We ran HSE06 hybrid DFT on the neutral V(Te) defect (site 3 of 3) in SnGe₄S₂Te₃ (space group Cm) (30 atoms/cell) and found that its theoretical largest gap near E_F is 0.558 eV and its theoretical HOMO-LUMO energy gap ΔE_HL is 0.558 eV.